Q: What does PET-MAD-S 1.6+D3(BJ) (machine-learned potential) give for ScBi2SbTe6 in R3m, No. 160?
A: The mean atomic volume is 33.0 Å3/atom.

Q: What does PBE give for Mg2AuGe (magnesium gold germanide) in F-43m, No. 216?
A: The mean atomic volume is 19.2 Å3/atom.

Task: estimate the PBEsol result for CoNi3Ge2Si2 in Pm, No. 6 (uniaxial strain ∥ [010]: +1.5%).
Answer: mean atomic volume 12.4 Å3/atom

Task: estimate the r2SCAN result for InGa2SbAs2 in P3m1, No. 156.
Answer: mean atomic volume 26.7 Å3/atom